the aqueous cleavage of the Si-O bond of SiF3-OAs(OH)2 (a cluster model of arsenic-doped oxide) by OH⁻, 3 further explicit waters, etchant at 1 mol/L, associative path by ωB97M-V/SMD//B3LYP-D4 (remark: this method missed its lab check) -> electronic energy of the reactant complex relative to the isolated reactants -87.8 kJ/mol, ΔE_el(separated reactants → TS1, Si–O formation + H transfer) -77.6 kJ/mol, electronic energy of intermediate 1 (adduct) referenced to the infinitely separated reactants -158.2 kJ/mol, relative electronic energy of TS2 (Si–O bond forming, separated reactants = 0) -118.6 kJ/mol, electronic energy of the addition intermediate Int2 relative to the separated-reactant asymptote -134.5 kJ/mol, electronic energy change from the separate reactants to transition state 3 (3 hydrogen transfers) -91.9 kJ/mol
the aqueous oxidation of the Si-Si bond of Si(OH)3-SiH2BH3⁻ (a cluster model of boron-doped silicon) by H2O2, 3 further explicit waters, etchant at 1 mol/L, multistep oxidation by ωB97M-V/SMD//B3LYP-D4 (remark: this method missed its lab check) -> electronic energy of the reactant complex relative to the isolated reactants -49.9 kJ/mol, electronic energy of the first saddle point (Si–O bond making with 2 H transfers) relative to the separated-reactant asymptote 37.8 kJ/mol, relative electronic energy of the adduct intermediate (separated reactants set to zero) 26.5 kJ/mol, electronic energy of the second transition state relative to the separated reactants (Si-O forms, Si-Si breaks, O-O breaks and 2 H transfers) 59.5 kJ/mol, relative electronic energy of the product complex (separated reactants set to zero) -602.8 kJ/mol
Si–H bond cleavage in the silicon cluster model Si(SiH3)3-H by NH2O⁻ in aqueous solution, explicit solvation by 3 further H2O, 1 mol dm⁻³ etchant, by an associative mechanism by ωB97M-V/SMD//B3LYP-D4 (remark: this method missed its lab check) -> electronic energy of the reactant complex relative to the isolated reactants -37.0 kJ/mol, TS1 electronic energy relative to the free reactants (Si-O bond forms) -30.6 kJ/mol, relative electronic energy of the adduct intermediate (separated reactants set to zero) -47.8 kJ/mol, second-transition-state electronic energy ΔE measured from the isolated reactants (Si–H bond scission accompanied by H transfer) 24.2 kJ/mol, relative electronic energy of the product complex (separated reactants set to zero) -78.2 kJ/mol
Ge-Ge bond cleavage by F⁻ in the germanium cluster model GeH(GeH3)2-GeH3 in water, reactants plus 3 explicit H2O, etchant conc. 1 M, direct non-adduct route by ωB97M-V/SMD//B3LYP-D4 (remark: this method missed its lab check) -> electronic energy of the reactant complex relative to the isolated reactants -25.0 kJ/mol, electronic energy of the first transition state relative to the separated reactants (Ge-F forms and Ge-Ge breaks) 83.0 kJ/mol, ΔE_elec(separated reactants → IM, bond cleaved, new group on the centre) 79.3 kJ/mol, electronic energy of the second transition state relative to the separated reactants (Ge-O forms and H transfer) 116.9 kJ/mol, relative electronic energy of the product complex (separated reactants set to zero) 21.2 kJ/mol